Calculated properties

## gas-phase dissociative electron attachment e⁻ + Si(NH2)(NMe2)2 → Si(NH2)(NMe2) + NMe2⁻
ωB97M-V//ωB97X-D3(BJ) results
remark: not checked against measurements
thermochemical reaction threshold ΔE(0 K): 1.25 eV

## gas-phase ion-pair formation e⁻ + ZrCp2Cl2 → ZrCpCl2⁺ + Cp⁻ + e⁻
PBE0-D3(BJ)//ωB97X-D3(BJ) results
remark: not checked against measurements
thermochemical reaction threshold ΔE(0 K): 8.80 eV

## gas-phase electron-impact dissociative ionization e + W(CO)5(PH3) → W(CO)4(PH3)⁺ + CO + 2e
ωB97M-V//ωB97X-D3(BJ) results
remark: not checked against measurements; far from the other functionals
thermochemical reaction threshold ΔE(0 K): 9.26 eV

## the gas-phase dissociative ionization e⁻ + GeCl(NMe2)2 → GeCl(NMe2) + NMe2⁺ + 2 e⁻
B2GP-PLYP-D3(BJ)//ωB97X-D3(BJ) results
remark: not checked against measurements; a ground state's spin is unsure; the ion is taken intact, though it has a lower isomer
thermochemical reaction threshold ΔE(0 K): 9.76 eV